4H-SiC [P6₃mc], Si-N pair (Si_C–Nᵢ), lowest-energy configuration for each charge state by DD-r²SCAN (remark: not checked against measurements) -> algebraically smallest eigenvalue of Pij, the elastic dipole tensor, in the +1 charge state with EF at the valence-band edge (positive if the crystal expands) 6.4 eV, intermediate principal value of the force dipole tensor (elastic dipole, positive for dilation of the crystal) in the +1 charge state, EF at the valence band top 29.3 eV, maximum principal elastic dipole, charge +1, EF − E_VBM = 0 (positive for expansion) 44.4 eV
m-ZrO₂, Al-Al pair (AlZr–AlZr), lowest-energy configuration for each charge state by DD-r²SCAN (remark: not checked against measurements) -> algebraically smallest eigenvalue of Pij, the elastic dipole tensor, in the -2 charge state with EF at the valence-band edge (positive if the crystal expands) -23.3 eV, intermediate principal value of the force dipole tensor (elastic dipole, positive for dilation of the crystal) in the -2 charge state, EF at the valence band top -5.4 eV, maximum principal elastic dipole, charge -2, EF − E_VBM = 0 (positive for expansion) -2.4 eV
theta-Al₂O₃, Cl-vacancy pair (ClO–VO), ground-state configuration along the migration path by HSE06 (remark: a rival form or path lies close; not checked against measurements) -> algebraically smallest eigenvalue of Pij, the elastic dipole tensor, in the +1 charge state with EF at the valence-band edge (positive if the crystal expands) 4.3 eV, intermediate principal value of the force dipole tensor (elastic dipole, positive for dilation of the crystal) in the +1 charge state, EF at the valence band top 6.6 eV, maximum principal elastic dipole, charge +1, EF − E_VBM = 0 (positive for expansion) 15.4 eV
m-HfO₂, In-Ta pair (InHf–TaHf), lowest-energy configuration for each charge state by HSE06 (remark: the supercell may bias an open shell's anisotropy; not checked against measurements) -> algebraically smallest eigenvalue of Pij, the elastic dipole tensor, in the +1 charge state with EF at the valence-band edge (positive if the crystal expands) -3.4 eV, intermediate principal value of the force dipole tensor (elastic dipole, positive for dilation of the crystal) in the +1 charge state, EF at the valence band top 0.4 eV, maximum principal elastic dipole, charge +1, EF − E_VBM = 0 (positive for expansion) 3.3 eV